We ran DFT-r2SCAN on the (010) surface of RuAgO4 [P-1] (14.4 Å film) and found that its density of states within about 0.2 eV of the Fermi level is 0.366 states/eV per atom.

When the (100) surface of LaNiCuAl$_{2}$ [P4/nmm] (6.3-Å-thick slab) is calculated with DFT-r2SCAN, the density of states within about 0.2 eV of the Fermi level is 0.786 states/eV per atom.

We ran DFT-PBEsol on the (11$\bar{2}$0) surface of MnHgSe$_{2}$ [R$\bar{3}$m] (6.7-Å-thick slab) and found that its density of states within about 0.2 eV of the Fermi level is 0.506 states/eV per atom, its spin polarisation near the Fermi level is 8.49 % and its largest spin moment on one atom is 3.075 μB.

We ran DFT-HSE06 on NbV$_{4}$Mn$_{5}$ [P4/mmm] and found that its density of states within about 0.2 eV of the Fermi level is 0.184 states/eV per atom.